First-principles data

- bare Cu(111) vs. methylated amorphous SiO2 standing in for SiOCH, σ(Si-CH3) = 2.8 nm⁻², σ(OH) = 1.4 nm⁻², initial uptake of (diisopropylamino)silane with no inhibitor, precursor at 10 Pa: transition-state theory on rev-vdW-DF2//r²SCAN+rVV10 (no better than guessing on published processes) (remark: this method missed its lab check on sticking probabilities; first steps on ideal surfaces, not a film's selectivity; one patch of a glass that a learned potential made; the slab may have a lower form; this approach missed its lab check on selectivity; uptake on Cu(111) may be too high) log10[uptake rate on Cu(111) / uptake rate on SiOCH] at 150 °C 3.7, log10[uptake rate on Cu(111) / uptake rate on SiOCH] at 250 °C 4.3, log10[uptake rate on Cu(111) / uptake rate on SiOCH] at 350 °C 4.7